First-principles data

Calculations on a free-standing 0.44 nm thick (101) film of Al3Zr (space group I4/mmm) (D023 structure, 9 atomic layers, both faces Al-terminated and cut 0.49 Å above the next Al layer) with r2SCAN (remark: not checked against measurements; the relaxation wasn't fully converged; magnetic here, unlike the bulk, perhaps spuriously) yield a per-atom excess energy E_exc vs. bulk (0 K, extra atoms vs. Al metal) of 0.880 eV per atom and an excess energy per unit nominal surface area at 0 K with metallic aluminum as the reference for surplus atoms of 1.80 J/m^2. Calculations on single scandium adatom on suspended monolayer GaSe without defects with RPBE on r2SCAN+rVV10 geometries (remark: the same calculation in r2SCAN+rVV10 missed its lab check; may not be converged) yield an energy at the penetration transition state, referenced to the free atom of -0.98 eV.